Simulation summary

DFT (r2SCAN) run on aluminum zirconium nitride (AlZr3N2) in P63/mmc, (10-10) facet finished: H2O adsorption energy ΔE_ads in the molecular state from r2SCAN = -0.84 eV